DFT results

According to GLLB-SC, ordered Sc0.8In0.2N in Immm, No. 71 ([001] axis strained by +2.4%, remaining dimensions unchanged) has a hole mass (harmonic mean over directions) of 0.467 m_e.